## CH3CH2CHC adsorbed on the Ru (10-11) facet
rev-vdW-DF2 results
shortest bond from adsorbate C to surface Ru: 2.11 Å
longest C-C bond length within the adsorbate: 1.53 Å